Simulation summary

Ru(0001) with one hcp-bound O atom per four top-layer Ru atoms (2×2 periodicity), Br atom (bonded to 3 Ru of the surface) of reacted TiBr4 (split into Br3Ti (on O and Ru) and Br (on Ru)), coverage 0.99 × 10¹⁴ cm⁻² / PBEsol ΔSCF on r2SCAN+rVV10 geometries (remark: not checked against measurements; other products may be lower) / core-level Br 3d5/2 binding-energy shift (relative to Br bonded to Ti in gaseous TiBr4, after adding the adsorbate-free surface's work function) -1.48 eV
surface-hydroxylated anatase TiO₂(001) (4.7 OH_t/nm²), Br atom (in Br2HOTi; bonded to Ti; one of 2 alike) of the adsorbed product of the step O-TiBr3* + H2O → O-TiBr2(OH)* + HBr (earlier: TiBr4 binds at O-H and loses Br as HBr), coverage 0.78 × 10¹⁴ cm⁻² / PBEsol ΔSCF on r2SCAN+rVV10 geometries (remark: not checked against measurements; the real surface's full reconstruction is left out; the product may have lower forms) / core-level Br 3d5/2 binding-energy shift (relative to Br bonded to Ti in gaseous TiBr4) -1.78 eV